formula & symmetry & theory & shear modulus (Hill average) [GPa] & Young's modulus (Hill average) [GPa] & elastic constant C11 [GPa] & elastic constant C12 [GPa] & elastic constant C13 [GPa] \\
\hline
Hf$_{2}$N$_{2}$Se & P6$_{3}$/mmc, no. 194 & PBEsol & 79.21 & 206.2 & 287.6 & 157.2 & 101.2 \\